Calculated properties

PBEsol predicts that copper aluminum sulfide in Pmn21, no. 31 has a Voigt–Reuss–Hill shear modulus of 31.41 GPa, an E_Hill of 83.63 GPa, a ν (Hill average) of 0.331, a polycrystalline longitudinal sound velocity of 5.941 km/s and a v_t (polycrystal) of 2.983 km/s.
EAM (force field) predicts that CoPt2Pd3 in R32 has a second-order elastic constant C44 of 45.24 GPa, a ν (Hill average) of 0.379, a polycrystalline longitudinal sound velocity of 4.650 km/s, a v_t (polycrystal) of 2.054 km/s and an elastic Debye temperature θ_D of 285.0 K.